Computed values

Task: estimate the DFT-PBE result for cubic Na4Br3Cl (No. 221) (remark: doubtful: it includes the strain energy of another functional's geometry).
Answer: energy of mixing from NaCl and NaBr in the Fm-3m structure 8.124 meV/atom